Formula & Theory & Remark & Result \\
\hline
Mn monomer at a close-packed step on Pt(100) & transition-state theory on PBEsol with r2SCAN+rVV10's prefactor & the same calculation in r2SCAN+rVV10 missed its lab check on barriers & Γ_hop per path on the terrace at 25 °C 0.00030 s⁻¹; Γ_hop per path on the terrace at 100 °C 0.53 s⁻¹; Γ_hop per path on the terrace at 250 °C 2600 s⁻¹; Γ_hop per path on the terrace at 400 °C 290000 s⁻¹ \\
single Sn adatom at an A step (with a square microfacet) of Ir(111) & transition-state theory on RPBE with r2SCAN+rVV10's prefactor & the same calculation in r2SCAN+rVV10 missed its lab check on barriers; only a scale, as the barrier is under 3 kT & Γ_hop per path on the terrace at 250 °C 8.7e+10 s⁻¹; Γ_hop per path on the terrace at 400 °C 1.6e+11 s⁻¹ \\
single Ru adatom at a triangular-microfacet step edge (B step) on the (111) face of Pd & transition-state theory on PBEsol & the same calculation in r2SCAN+rVV10 missed its lab check on barriers; the adatom is metastable, as it's lower once it enters or rearranges the surface & Γ_hop per path on the terrace at 25 °C 1e+11 s⁻¹ \\
Co monomer at a close-packed step on Ag(100) & transition-state theory on PBEsol with r2SCAN+rVV10's prefactor & the same calculation in r2SCAN+rVV10 missed its lab check on barriers & Γ_hop per path on the terrace at 25 °C 0.20 s⁻¹; Γ_hop per path on the terrace at 100 °C 91 s⁻¹; Γ_hop per path on the terrace at 250 °C 99000 s⁻¹; Γ_hop per path on the terrace at 400 °C 4.8e+06 s⁻¹ \\